Task: estimate the ωB97M-V without VV10//ωB97X-D3(BJ) result for gaseous RuH2F2 (name: difluorodihydridoruthenium) (remark: not checked against measurements).
Answer: α_iso (static, electronic) 5.61 Å^3

Task: estimate the ωB97M-V without VV10//ωB97X-D3(BJ) result for gaseous Zn(tBu)2 (name: bis(tert-butyl)zinc) (remark: not checked against measurements).
Answer: α_iso (static, electronic) 19.5 Å^3

Q: What does ωB97M-V without VV10//ωB97X-D3(BJ) give for gaseous InMe(NCO) (name: (isocyanato)(methyl)indium) (remark: not checked against measurements)?
A: The α_iso (static, electronic) is 12.1 Å^3.

Q: What does ωB97M-V without VV10//ωB97X-D3(BJ) give for gaseous BMe2(OiPr) (name: isopropoxydimethylborane) (remark: not checked against measurements)?
A: The α_iso (static, electronic) is 12.3 Å^3.

Q: What does ωB97M-V without VV10//ωB97X-D3(BJ) give for gaseous Mo(NtBu)2(NH2)2 (name: diamidobis(tert-butylimido)molybdenum) (remark: not checked against measurements)?
A: The α_iso (static, electronic) is 27.4 Å^3.

Q: What does ωB97M-V without VV10//ωB97X-D3(BJ) give for gaseous GaMe2(NH2) (name: amidodimethylgallium) (remark: not checked against measurements)?
A: The α_iso (static, electronic) is 9.61 Å^3.

Q: What does ωB97M-V without VV10//ωB97X-D3(BJ) give for gaseous CuCl(PMe3) (name: chloro(trimethylphosphine)copper) (remark: not checked against measurements)?
A: The α_iso (static, electronic) is 15.3 Å^3.

Task: estimate the ωB97M-V without VV10//ωB97X-D3(BJ) result for gaseous ReO2(NMe2) (name: (dimethylamido)dioxorhenium) (remark: not checked against measurements).
Answer: α_iso (static, electronic) 12.0 Å^3

Q: What does ωB97M-V without VV10//ωB97X-D3(BJ) give for gaseous VMe (name: methylvanadium) (remark: not checked against measurements)?
A: The α_iso (static, electronic) is 13.2 Å^3.

Task: estimate the ωB97M-V without VV10//ωB97X-D3(BJ) result for gaseous InF2I (name: difluoroiodoindium) (remark: not checked against measurements).
Answer: α_iso (static, electronic) 9.81 Å^3

Q: What does ωB97M-V without VV10//ωB97X-D3(BJ) give for gaseous Sn(OMe) (name: methoxotin) (remark: not checked against measurements)?
A: The α_iso (static, electronic) is 10.1 Å^3.

Q: What does ωB97M-V without VV10//ωB97X-D3(BJ) give for gaseous GeH2(OH)2 (name: dihydroxygermane) (remark: not checked against measurements)?
A: The α_iso (static, electronic) is 5.91 Å^3.

Q: What does ωB97M-V without VV10//ωB97X-D3(BJ) give for gaseous Hf(NMe2)3(NEtMe) (name: tris(dimethylamido)(ethylmethylamido)hafnium) (remark: not checked against measurements)?
A: The α_iso (static, electronic) is 29.0 Å^3.

Q: What does ωB97M-V without VV10//ωB97X-D3(BJ) give for gaseous RhHCl2 (name: dichlorohydridorhodium) (remark: not checked against measurements; a ground state's spin is unsure)?
A: The α_iso (static, electronic) is 10.5 Å^3.

Q: What does ωB97M-V without VV10//ωB97X-D3(BJ) give for gaseous Ni(O2CH)2 (name: bis(formato)nickel) (remark: not checked against measurements; a ground state's spin is unsure)?
A: The α_iso (static, electronic) is 8.45 Å^3.

Q: What does ωB97M-V without VV10//ωB97X-D3(BJ) give for gaseous BH2(OiPr) (name: isopropoxyborane) (remark: not checked against measurements)?
A: The α_iso (static, electronic) is 8.76 Å^3.

Q: What does ωB97M-V without VV10//ωB97X-D3(BJ) give for gaseous FeS2 (name: iron disulfide) (remark: not checked against measurements; a ground state's spin is unsure; spin-contaminated)?
A: The α_iso (static, electronic) is 11.1 Å^3.

Q: What does ωB97M-V without VV10//ωB97X-D3(BJ) give for gaseous InF3(PMe3) (name: trifluoro(trimethylphosphine)indium) (remark: not checked against measurements)?
A: The α_iso (static, electronic) is 14.1 Å^3.

Q: What does ωB97M-V without VV10//ωB97X-D3(BJ) give for gaseous [LiI]2 (name: lithium iodide dimer) (remark: not checked against measurements)?
A: The α_iso (static, electronic) is 13.6 Å^3.

Task: estimate the ωB97M-V without VV10//ωB97X-D3(BJ) result for gaseous CoH2Cl (name: chlorodihydridocobalt) (remark: not checked against measurements; a ground state's spin is unsure; a species has a lower, rearranged form).
Answer: α_iso (static, electronic) 6.74 Å^3

Task: estimate the ωB97M-V without VV10//ωB97X-D3(BJ) result for gaseous Fe(CO)(NO)2 (name: carbonyldinitrosyliron) (remark: not checked against measurements; spin-contaminated).
Answer: α_iso (static, electronic) 12.4 Å^3

Q: What does ωB97M-V without VV10//ωB97X-D3(BJ) give for gaseous Zn(OH)2 (name: dihydroxozinc) (remark: not checked against measurements)?
A: The α_iso (static, electronic) is 4.77 Å^3.

Q: What does ωB97M-V without VV10//ωB97X-D3(BJ) give for gaseous BiMe2 (name: dimethylbismuth) (remark: not checked against measurements)?
A: The α_iso (static, electronic) is 11.6 Å^3.

Task: estimate the ωB97M-V without VV10//ωB97X-D3(BJ) result for gaseous SiF4(NMe3) (name: tetrafluoro(trimethylamine)silicon) (remark: not checked against measurements).
Answer: α_iso (static, electronic) 10.4 Å^3

Q: What does ωB97M-V without VV10//ωB97X-D3(BJ) give for gaseous TeMe(CF3) (name: methyl(trifluoromethyl)tellurium) (remark: not checked against measurements)?
A: The α_iso (static, electronic) is 10.3 Å^3.

Q: What does ωB97M-V without VV10//ωB97X-D3(BJ) give for gaseous PtMe2(cod) (name: (1,5-cyclooctadiene)dimethylplatinum) (remark: not checked against measurements)?
A: The α_iso (static, electronic) is 22.8 Å^3.

Task: estimate the ωB97M-V without VV10//ωB97X-D3(BJ) result for gaseous MoCpH(CO)2 (name: dicarbonyl(cyclopentadienyl)hydridomolybdenum) (remark: not checked against measurements; a ground state's spin is unsure).
Answer: α_iso (static, electronic) 18.6 Å^3

Task: estimate the ωB97M-V without VV10//ωB97X-D3(BJ) result for gaseous InCpCl2 (name: dichloro(cyclopentadienyl)indium) (remark: not checked against measurements).
Answer: α_iso (static, electronic) 17.8 Å^3

Q: What does ωB97M-V without VV10//ωB97X-D3(BJ) give for gaseous MoH2F3 (name: trifluorodihydridomolybdenum) (remark: not checked against measurements)?
A: The α_iso (static, electronic) is 6.18 Å^3.

Task: estimate the ωB97M-V without VV10//ωB97X-D3(BJ) result for gaseous TiCl2(NEtMe) (name: dichloro(ethylmethylamido)titanium) (remark: not checked against measurements).
Answer: α_iso (static, electronic) 16.7 Å^3

Q: What does ωB97M-V without VV10//ωB97X-D3(BJ) give for gaseous GeMe3(NSi2H6) (name: (disilylamino)trimethylgermane) (remark: not checked against measurements)?
A: The α_iso (static, electronic) is 18.8 Å^3.

Q: What does ωB97M-V without VV10//ωB97X-D3(BJ) give for gaseous CoH(CO)3 (name: tricarbonylhydridocobalt) (remark: not checked against measurements)?
A: The α_iso (static, electronic) is 11.4 Å^3.